Calculated properties

MEAM (force field) gives a CoNi3(10-10) slab (R-3m, rhombohedral) (5.6 Å film) a surface energy of 1.95 J/m2.
hybrid DFT (HSE06) predicts that a Hf2N2Se(010) slab (Immm, orthorhombic) (12.3 Å film) has a surface energy of 0.99 J/m2.